rev-vdW-DF2 run on the reaction CH2NH2* → CH2* + NH2* on Si-terminated Mo3Si(110) finished: C-N distance in the transition state (breaking bond) = 2.24 Å, magnitude of the transition state's imaginary frequency (rigid slab) = 283 cm-1, net Bader charge on the adsorbate in the transition state = -0.84 e, zero-point correction to the forward barrier = -0.15 eV
r2SCAN+rVV10 run on otherwise H-passivated Si(001)-2×1 surface with rebonded SB steps, reaction PH2* + H* → PH* + H2(g) (elimination from an adsorbed fragment; the group's H leaves with the other site's H) at two neighbouring rebonded atoms at a step's foot (Si-PH2 and Si-H), 4.73 nm² cell (remark: not checked against measurements; the path's product lies well above the lowest; the saddle may be that of another motion) finished: reverse barrier (from the adsorbed products) = 0.05 eV
r²SCAN run on Σ79 (11 1 6)[11-2] symmetric tilt grain boundary in bcc Mo (remark: not checked against measurements) finished: work of separation = 4.38 J/m²
rev-vdW-DF2 run on decomposition step of surface-bound cyclic C(CHCH)CHCHCHCHCH to cyclic C(CHC)CHCHCHCHCH plus adsorbed H on Ru(0001) finished: C-H distance in the transition state (breaking bond) = 1.58 Å, magnitude of the transition state's imaginary frequency (rigid slab) = 804 cm-1, net Bader charge on the adsorbate in the transition state = -0.84 e, zero-point correction to the forward barrier = -0.11 eV
harmonic transition-state theory on RPBE//rev-vdW-DF2 run on decomposition step of surface-bound cyclic CCCH2CH2CCHCH2CH to cyclic CCCH2CHCCHCH2CH plus adsorbed H on Ir(111) finished: log10 of the forward rate constant in s⁻¹ (200 °C) = 5.4, log10 of the forward rate constant in s⁻¹ (300 °C) = 6.7, log10 of the forward rate constant in s⁻¹ (400 °C) = 7.7, log10 of the backward rate constant in s⁻¹ (300 °C, per site at unit coverages) = 7.1
PBEsol on r2SCAN geometries run on silicon carbide (SiC) (P6_3mc, no. 186), (0001) double Shockley stacking fault (6,2), 4H polytype, Zhdanov numbers counted towards the Si face, under 3% compressive strain along the plane's normal, counting the work against that constant stress finished: step in an electron's potential energy across the fault (going towards the cation face) = -0.347 eV
r²SCAN run on low-density amorphous InGaZnO4 (5.24 g/cm³), O atom (neighbours Zn at 1.93 Å (which has 3 O), Zn at 1.97 Å (4 O), In at 2.11 Å (5 O), Zn at 2.26 Å (4 O); 3.2 Å from the defect) at interstitial H (charge -1; as H on metal; nearest metals Zn at 1.7 Å, Zn at 1.8 Å, In at 3.1 Å, In at 3.4 Å and Zn at 3.7 Å) (remark: not checked against measurements; a learned potential made the glass; the structure isn't a minimum in HSE06; usually not the lowest form at this charge; includes a lasting rearrangement of the glass; without the cell's charged background, about 0.2 eV higher per unit of positive charge; with the core hole its sign may differ) finished: initial-state O 1s binding-energy shift (relative to its element's mean in the defect-free film) = 0.03 eV, initial-state O 1s binding-energy shift (relative to the same atom without the defect) = 0.62 eV
r2SCAN on r2SCAN+rVV10 geometries run on Si32C16O48H32 model of organosilicate glass (SiCOH) in which one bridge in four is CH2, one H2 molecule, at one cell's bottleneck, centred 1.87 Å from the nearest atom of the undisturbed glass, closest contact H to H 1.93 Å (remark: not checked against measurements; the glass is a bond-switching model) finished: barrier to permeation (highest point of the easiest path through the glass, relative to the free gas) = 0.16 eV, barrier to diffusion (highest point of the easiest path through the glass, relative to the lowest site) = 0.19 eV
HSE06 + Boltzmann transport with a constant relaxation time run on Mg4Rh7P6 (Im-3m), r2SCAN structure (remark: the same calculation in r2SCAN missed its lab check on Hall coefficients for a constant mean free path) finished: ordinary weak-field Hall coefficient at 295 K (negative if electron-like) = 10.6 ×10⁻¹⁰ m³/C
PBE0-D3(BJ) run on gas-phase reaction BH2(OiPr) → BH + iPrOH (remark: not checked against measurements) finished: reaction enthalpy at 298 K = 517.7 kJ/mol, reaction entropy at 298 K and 1 bar = 150 J/(mol K)
DD-PBE0 on HSE06 geometries run on alpha-quartz silica, P–N defect pair (P_Si–N_O), charge -1, spin 1/2, about C1 symmetry, nucleus: Si with 4 O at 1.61 to 1.62 Å, 3.03 Å from the atom with the most spin (remark: this charge is never the stable one; the isotropic part lacks core polarization) finished: isotropic ²⁹Si hyperfine coupling a = -22.4 MHz, axial ²⁹Si hyperfine coupling b (A∥ = a + 2b) = -1.17 MHz
r²SCAN run on osbornite (titanium nitride), Ti-site Re (remark: not checked against measurements) finished: lowest principal value of the elastic dipole (positive if it expands the crystal) = 0.7 eV, middle principal value of the elastic dipole (positive if it expands the crystal) = 1.6 eV, highest principal value of the elastic dipole (positive if it expands the crystal) = 1.6 eV
r2SCAN+rVV10 run on vacancy-compensated Y-doped Zn0.67Mg0.33O in the layered hexagonal phase, kept flat, with 4.17% Y and 2.08% vacancies per cation site, stress-free, one quasi-random Zn29Mg16Y2O48 cell finished: volume per cation site = 22.63 Å³, c/a ratio = 1.258
B3LYP-D4/C-PCM run on aqueous cleavage of the Si-N bond of SiH2(NH2)-NHSiH3 (a cluster model of hydrogen-rich nitride or polysilazane) by F⁻, 3 further explicit waters, etchant at 1 mol/L, associative path (remark: this method missed its lab check; ωB97M-V's Si-N barriers are far below those from measured etch rates) finished: Gibbs energy rise at 25 °C (between the two points that set ωB97M-V's barrier) = 89.6 kJ/mol
ωB97X-D3(BJ) run on the transition state of the gas-phase reaction Si(CH3)2(N(CH3)2)2 + SiH(NH2)3 → SiH(CH3)2(N(CH3)2) + Si(NH2)3(N(CH3)2), singlet path; second reactant: a molecular model of a hydride on nitride; surface modeled: silicon nitride finished: Si-N distance (forming bond) = 1.82 Å, Si-N Mayer bond order (forming bond) = 0.80
optB88-vdW on rev-vdW-DF2 geometries run on bare W(110), ordered monolayer of the phosphonic acid C12H11O3P (R-PO(OH)2 → RPO3H* + ½ H2, R = biphenyl-4-yl) (remark: not checked against measurements; a small difference, which magnifies errors) finished: reaction energy per added molecule (on going from 3.54 to 4.04 per nm², negative if favourable) = -3.5 eV, reaction energy per added molecule (on going from 4.04 to 4.72 per nm², negative if favourable) = -5.6 eV
HSE06 on r2SCAN geometries run on amorphous In-Ga-Zn-O (In:Ga:Zn = 2:1:1), In atom (bonded to 5 O; 3.15 Å from the defect) at interstitial H (charge -1; as H on metal; nearest metals Ga at 1.5 Å, In at 2.3 Å, In at 2.9 Å, In at 3.1 Å and In at 3.3 Å) (remark: such values missed their lab check, which had only other elements; a learned potential made the glass; usually not the lowest form at this charge; includes a lasting rearrangement of the glass) finished: quadrupole coupling C_Q of ¹¹⁵In = -381 MHz
r2SCAN with spin–orbit coupling + Boltzmann transport with a constant mean free path run on CaPtGa (Pnma), r2SCAN structure, axes b < a < c (remark: the same calculation in r2SCAN missed its lab check; the mean Hall coefficient's sign depends on the scattering that is assumed; so anisotropic that a polycrystal's value can lie far from the mean) finished: ordinary weak-field Hall coefficient at 295 K (negative if electron-like) (field along a) = -0.201 ×10⁻¹⁰ m³/C, ordinary weak-field Hall coefficient at 295 K (negative if electron-like) (field along b) = -3.55 ×10⁻¹⁰ m³/C, ordinary weak-field Hall coefficient at 295 K (negative if electron-like) (field along c) = -0.398 ×10⁻¹⁰ m³/C, ordinary weak-field Hall coefficient at 295 K (negative if electron-like) (averaged over directions) = -1.38 ×10⁻¹⁰ m³/C
B2GP-PLYP-D3(BJ)//ωB97X-D3(BJ) run on gas-phase dissociative ionization e⁻ + InMe(NHMe) → InMe⁺ + NHMe + 2 e⁻ (remark: not checked against measurements) finished: thermochemical threshold energy at 0 K = 8.62 eV
rev-vdW-DF2 run on NH3(a) + I(a) → NH2(a) + HI(a) step on a β-Mo2N(001) slab with both Mo and N in the terminating layer (remark: this method missed its lab check; the program warned about an electronic state) finished: activation barrier from the separately adsorbed reactants = 2.42 eV
r2SCAN+rVV10 run on unsupported 5-cation-layer ZrO2 (001) slab cleaved from the antipolar Pbca phase, indexed on a 10.1 × 5.3 × 5.1 Å cell, bare (remark: not checked against measurements) finished: surface energy (mean of both faces) = 2.02 J/m², energy relative to the bulk monoclinic (P21/c) phase = 690.6 meV per cation, energy of the crystal that it was cut from relative to the bulk monoclinic (P21/c) phase = 21.0 meV per cation, magnitude of the difference between its faces' vacuum levels = 0.00 eV
r²SCAN run on Si dangling bond (backed by three O) with P in place of the Si near the interface of SiO2 on Si(110), 4.3 Å into the amorphous SiO2 from interface 2 (remark: one site in one model; shallow levels aren't counted) finished: stable charge across the gap of Si = 0.00 e
a mean-field microkinetic model on r2SCAN+rVV10//rev-vdW-DF2 (worse than guessing on published processes) run on thermal atomic layer deposition of rhodium on the Rh(111) surface with [Rh(C2H4)2(acac)] followed by CH3CH2I and then H2, doses: 10 Pa for 2 s then 100 Pa for 10 s then 100 Pa for 10 s, with 5 s purges, acac: acetylacetonate (remark: this model missed its lab check; the model has no sink for the precursor's carbon, so any that stays limits growth; the slab's lower magnetic state isn't used; self-limited growth) finished: net Rh growth per cycle (200 °C) = 1.7 atoms/nm², net Rh growth per cycle (300 °C) = 2.0 atoms/nm², net Rh growth per cycle (400 °C) = 2.7 atoms/nm²
r²SCAN run on osmium (Os) (P6_3/mmc, no. 194), cobalt impurity atoms dissolved (remark: this method missed its lab check on differences between solutes) finished: equilibrium activation energy of diffusion by vacancies, from its most stable site = 5.98 eV